{"compound": "a parallel bilayer of GaS midway between AbbA BccB and AbbA CaaC stacking", "system": "sites lettered from the bottom, anions in capitals, doped by two symmetric gates, carriers at 300 K, atoms held fixed", "method": "r2SCAN+rVV10", "remark": "not checked against measurements", "electronic free energy relative to AbbA BccB stacking with 3×10¹³ electrons per cm² [meV per unit cell]": 13.26}